Crystal  Symmetry  Functional  Result
Sr4Ni4Sn7Si  Cm  SevenNet-0 (machine-learned potential)  ΔH_f -0.5 eV atom⁻¹
RhPdAu7  Imm2  MACE-MPA-0 (machine-learned potential)  transverse elastic wave velocity in the polycrystal 1.388 km/s; θ_D from the mean sound velocity 180.8 K